Calculated properties

1. cubic yttrium sesquioxide, calcium–nitrogen defect pair (Ca_Y–N_O), charge +2, spin 1, on the Y site with 6 O at a mean 2.28 Å, about C1 symmetry, nucleus: Y with 6 O at 2.16 to 2.63 Å, 3.4 Å from the atom with the most spin: PBEsol on HSE06 geometries (remark: the isotropic part lacks core polarization) A_iso(⁸⁹Y) -2.78 MHz, ⁸⁹Y dipolar hyperfine coupling constant T (A∥ = A_iso + 2T) -0.71 MHz